Calculated properties

a-InGaZnO4 (6.9 OH/nm²), surface In atom (bonded to 4 O, and to 2 F of the adsorbate; 1.2 Å below the adsorbate-free surface's top heavy atom) beside reacted ClF3 (split into ClF2O (with O from the slab, on In) and F (on In)), coverage 0.86 per nm² | r²SCAN ΔSCF on r²SCAN+rVV10 geometries (remark: its lab check passed, but had no case like this; one small patch, and a learned potential made the glass; the surface is metastable, as it has a lower form; its calibration, in a metal, may not carry over; other products may be lower) | EB(In 3d5/2) (adsorbate-free surface E_vac = 0, calibrated to one experimental line) 449.30 eV
gaseous SiI3⁻, singlet, anion of: triiodosilyl radical | ωB97X-D3(BJ) | ω_1 (harmonic, 6 modes in ascending order) 67 cm⁻¹ | ω_2 (harmonic, 6 modes in ascending order) 67 cm⁻¹ | ω_3 (harmonic, 6 modes in ascending order) 95 cm⁻¹ | ω_4 (harmonic, 6 modes in ascending order) 303 cm⁻¹ | ω_5 (harmonic, 6 modes in ascending order) 303 cm⁻¹ | ω_6 (harmonic, 6 modes in ascending order) 320 cm⁻¹
fcc Cu Σ5 (001) twist grain boundary containing Ru, one solute atom per 0.64 nm² | RPBE (remark: only its sign in r2SCAN was checked against measurements) | ΔW_sep per solute atom (Rice-Wang), solute at the most stable site of either fracture surface, negative for embrittlement -0.08 eV
overall reaction Mo(CH2CHCH2)4(g) + 12 H2O2(g) → Mo(s) + 12 CO2(g) + 22 H2(g) | CCSD(T) with measured sublimation enthalpies | ΔH(298 K) of reaction -35.03 eV
model native oxide of W: a-WO3, 4.1 OH nm⁻², MoCl5 adsorbed, 1.46 nm² cell, gas at 10 Pa | transition-state theory on HSE06-D3(BJ)//r²SCAN+rVV10 (remark: not checked against measurements; one patch of a glass that a learned potential made) | base-10 logarithm of the equilibrium fractional coverage of the intact adsorbate at 250 °C, without reactions -1.0
GaF3(01-12) at its fivefold site, reaction Ga* + 3 F* + 2 NH3(g) → Ga vacancy + GaF3(NH3)2(g) at a top Ga atom (originally bonded to 5 F), 2.01 nm² cell | HSE06-D3(BJ)//r²SCAN+rVV10 (remark: not checked against measurements) | overall reaction energy per removed atom 1.66 eV
unsupported 6-cation-layer (001) slab cleaved from ferroelectric o-HfO2 (Pca21), polar axis c, with 2 × (O added as a peroxide) on each face per 26 Å² cell, faces named by its polarization as cut | r²SCAN+rVV10 (remark: not checked against measurements; the film left that phase as it relaxed, and what it became depends on the search; the k-mesh can miss a band edge) | ionization potential of the positively poled surface 7.70 eV | ionisation energy at the polarisation's negative face 7.69 eV | electron affinity of the positive polar surface 4.21 eV | χ (P⁻ surface) 4.21 eV | computed bandgap energy (counting any surface states) 3.49 eV
α-quartz SiO2, hydrogen–carbon defect pair (H_i–C_Si), charge +1 | r²SCAN | atoms-in-molecules (AIM) charge of one oxygen atom 1.2 Å from the defect's center -1.47 e | atoms-in-molecules (AIM) charge of one oxygen atom 1.6 Å from the defect's center -1.37 e | atoms-in-molecules (AIM) charge of one oxygen atom 2.0 Å from the defect's center -1.38 e | atoms-in-molecules (AIM) charge of one oxygen atom 2.2 Å from the defect's center -1.35 e | atoms-in-molecules (AIM) charge of one silicon atom 2.8 Å from the defect's center 3.23 e | atoms-in-molecules (AIM) charge of one silicon atom 2.9 Å from the defect's center 3.23 e
clean Rh(111) surface, surface Rh atom (bonded to 9 Rh, and to N and Hf of the adsorbate; 0.2 Å above the adsorbate-free surface's top heavy atom; one of 2 alike) beside the adsorbed product of the step Hf(NMe2)4 → Hf(NMe2)3* + NMe2*, coverage 1.01 per nm² | RPBE ΔSCF on r²SCAN+rVV10 geometries (remark: its lab check passed, but had no case like this; the product may have lower forms) | Rh 3d5/2 core-level binding energy relative to EF (calibrated against one experimental peak) 307.11 eV | rhodium 3d5/2 core-electron binding energy shift (ΔCEBE) from the same level in the substrate -0.11 eV
C-type Y2O3, hydrogen interstitial defect (H_i), charge +1, C1 symmetry, local vibrational mode: the highest of 3, mainly a stretch of O-H | HSE06 at r²SCAN's lattice (remark: rough, as the stretch pulls hard on its neighbours) | harmonic vibrational frequency 3365 cm⁻¹
gas-phase reaction In(iBu)3 → InH(iBu)2 + Me2C=CH2 | PBE0-D3(BJ) (remark: not checked against measurements) | enthalpy of activation at 298 K (one step) 120.2 kJ mol⁻¹ | entropy change from reactants to transition state at 298 K and 1 bar, one step -19 J/(mol K)
gas-phase reaction SiH3(tBu) → SiH2 + isobutane | ωB97M(2)//PBE0-D3(BJ) (remark: the same calculation in ωB97M-V missed its lab check) | enthalpy of activation at 298 K (one step) 291.4 kJ mol⁻¹
GaN, nickel interstitial defect (Ni_i) | DD-RSH-CAM (remark: a lower state may be missing; this method missed its lab check on levels) | emission FWHM at room temperature for hole capture in charge state +1 0.60 eV
wz-AlN:Be,Hf with 12.5% Be and 12.5% Hf as percentages of all cation sites, stress-free, one quasi-random Al36Be6Hf6N48 cell | r²SCAN+rVV10 | mean Born effective charge of Al, ⊥ c 2.59 e | average cc component of the Born effective charge tensor of Al 2.77 e | mean Born effective charge of Hf, ⊥ c 3.54 e | average cc component of the Born effective charge tensor of Hf 4.20 e | mean Born effective charge of Be, ⊥ c 1.82 e | average cc component of the Born effective charge tensor of Be 1.85 e
Si2N2O in non-crystalline form, reaction Si-N + NH3 → Si-NH2 + H-N of one molecule with one Si-N bond, at one 1.76 Å bond picked for a low transition state, with the attacked Si bonded to 2 O and 2 N, and the leaving N to 3 Si at angles of 116° and 130° to the bond | r²SCAN+rVV10 (remark: not checked against measurements; a learned potential made the glass) | initial-state energy (molecule next to the bond) referenced to the free gas and the bare glass -0.17 eV
interstitial O2 molecule in amorphous In-Ga-Zn oxide (In:Ga:Zn = 10:1:1), at a site beside a void where it rests at charge 0 as a triplet O2 molecule, with O bonded to In at 2.61 Å, and O bonded to Zn at 2.40 Å | HSE06 (remark: a learned potential made the glass; not checked against measurements, and a related check on crystals missed; one site in one model) | effective electron correlation energy (U) 0.14 eV
gas-phase dissociative ionization e⁻ + MoO(OMe)2 → Mo(OMe)2 + O⁺ + 2 e⁻ | B2GP-PLYP-D3(BJ)//ωB97X-D3(BJ) (remark: not checked against measurements; a ground state's spin is unsure) | thermochemical threshold Eth(0 K) 20.65 eV
a free-standing (001) film of 8 cation layers cut from tetragonal (P42/nmc) ZrO2, indexed on a 3.6 × 3.6 × 5.2 Å cell, in-plane lattice relaxed, with areas as cut, bare | r²SCAN+rVV10 (remark: not checked against measurements; the film left that phase as it relaxed, and what it became depends on the search) | surface excess energy per unit area relative to the parent crystal, averaged over both sides 1.304 J m-2 | energy with respect to the bulk monoclinic (P21/c) phase 323.8 meV per cation | absolute value of the vacuum-level discontinuity across the film 0.00 eV
gas-phase reaction e + HfH3Cl → HfH2Cl + H⁺ + 2e | PBE0-D3(BJ)//ωB97X-D3(BJ) (remark: not checked against measurements) | thermochemical threshold Eth(0 K) 16.85 eV
gaseous [GeEt2]2 | PBE0-D3(BJ) | d(Ge-C), centre to ligand 1.974 Å | IAO charge on the central Ge 0.38 e | Bader charge of the central Ge atom 0.69 e | M–M distance, where M is the central atom 2.293 Å
gas-phase dissociation HfCl3(NEtMe)⁺ → HfCl2(NEtMe) + Cl⁺ | ωB97M-V//ωB97X-D3(BJ) (remark: not checked against measurements) | dissociation energy (T = 0 K) 9.89 eV
In-O bond breaking by HF(aq) in In2O3 modeled as an InF2(H2O)-OIn(OH)2(H2O) cluster, 3 further explicit waters, etchant at 1 mol/L, a path on which the metal first binds the new group | r²SCAN-D4/SMD//B3LYP-D4 (remark: this method missed its lab check; includes the metal's uptake of water; the metal may hold too few waters; forms with a further bridge, which can be much lower, were left out) | ΔG(separated reactants → reactant complex) at 25 °C -75.9 kJ mol⁻¹ | activation free energy from the separated reactants to the first transition state (In–F bond formation) at 25 °C -58.6 kJ mol⁻¹ | ΔG(INT) relative to isolated reactants (bond unbroken, new metal-bound group other than H₂O, T = 25 °C) -112.2 kJ mol⁻¹ | G_rel of transition state 2 (H transfer and In–O bond rupture, 25 °C, zero at the isolated reactants) -66.6 kJ mol⁻¹ | ΔG of the product complex vs. separated reactants (25 °C) -72.4 kJ mol⁻¹
single Bi atom on S-deficient freestanding monolayer 1T-SnS2, one S atom removed from the top surface, at the transition state for passing through | r²SCAN+rVV10 | distortion energy of the sheet 2.62 eV
0.25 ML O(hcp)/Ru(0001)-(2×2), Cl atom (bonded to Si) of intact adsorbed SiCl2, coverage 0.99 per nm² | PBEsol ΔSCF on r²SCAN+rVV10 geometries (remark: its lab check passed, but had no case like this; a bond of the surface opens) | Cl 2p3/2 core-level binding energy relative to EF (calibrated against one experimental peak) 198.95 eV
the fcc Ir(111) / 4 atomic planes of rock-salt TiC(001) / fcc Ir(111) junction, listed from the bottom up, matched at 16:11:16 surface cells, strained by up to 1.3%, each crystal's close-packed rows turned from the last one's by 4° then 4°, the two leads twinned | r²SCAN (remark: an idealized interface; a lower structure may exist) | interlayer separation, TiC to upper iridium 1.99 Å | minimum C-Ir distance at the interface between the TiC and the upper Ir 1.98 Å | minimum Ti-Ir distance at the interface between the TiC and the upper Ir 2.48 Å
*Al(CH3CH(CH2)CH3)2 + *ScCl3 → *Al(CH3CH(CH2)CH3)2Cl + *ScCl2 step over the Al–Sc-terminated Al3Sc (111) facet | r²SCAN+rVV10//rev-vdW-DF2 (remark: the same calculation in rev-vdW-DF2 missed its lab check) | activation energy Ea (reference: reactants adsorbed separately) 1.14 eV
T-phase (P42/nmc) HfO2 (101) film with 6 layers of metal ions and vacuum on both sides, indexed on a 3.6 × 3.6 × 5.2 Å cell, bare, doped with 1 Mg for Hf and 1 O vacancy per 45 Å² cell, dopants in the outermost cation layer | r²SCAN+rVV10 (remark: not checked against measurements; includes the doped film's leaving its phase) | average ECN of Mg 4.5 | mean Mg bond distance 2.109 Å | average Bader charge of Mg 1.72 e | minimum distance r_min from Mg to the O vacancy site 3.82 Å | average change in bond vectors far from the dopants 0.49 Å
ordered PbZr0.5Ti0.5O3 (R3m), chromium substitutional on zirconium (CrZr) | HSE06 | d_min(Cr–O), q = +2 1.63 Å | off-center displacement of Cr (charge state +2) 0.27 Å | d_min(Cr–O), q = +1 1.59 Å | off-center displacement of Cr (charge state +1) 0.25 Å | d_min(Cr–O), q = 0 1.75 Å | off-center displacement of Cr (charge state 0) 0.11 Å
a free-standing (-111) film of 6 cation layers cut from monoclinic (P21/c) HfO2, bare, doped with 2 In for Hf and 1 O vacancy per 44 Å² cell, dopants in the second cation layer | one-shot HSE06 on r²SCAN+rVV10 orbitals and geometries (remark: not checked against measurements; the k-mesh can miss a band edge) | IP (surface near the dopants) 7.68 eV | IP (far surface) 7.61 eV | electron affinity χ on the dopant side 3.48 eV | EEA at the face opposite the dopant side 3.40 eV | computed bandgap energy (counting any surface states) 4.20 eV
AlN(0001) with NH2 on three of every four top Al atoms and NH3 on the fourth, with adsorbed SiH2I2, coverage 1.00 per nm², intact | ωB97M-V//r²SCAN+rVV10 (remark: not checked against measurements; the slab has an unscreened polarization field) | electronic adsorption energy ΔE_ads, exothermic negative -0.50 eV
4H-SiC, nitrogen–carbon defect pair (N_i–C_i), 4H polytype, charge +1, Cs symmetry | HSE06 at r²SCAN's lattice | shortest C–C bond length at the defect 1.339 Å | length of the defect's N-C bond 1.421 Å
a-Al2O3 (7.2 OH/nm²), reaction [C2H5O]* + Mo(PhEt)2 → [C2H5O]Mo(PhEt)* + PhEt (Mo(PhEt)2 = bis(ethylbenzene)molybdenum) at a full inhibitor layer of ethanol (bound by EtOH + OH* → C2H5O* + H2O; 5.4 per nm²), 1.11 nm² cell | r²SCAN+rVV10 (remark: not checked against measurements; an unconfirmed saddle; crowded by its periodic images; one patch of a glass that a learned potential made; the slab has a lower form) | activation barrier relative to the adsorbed state 2.75 eV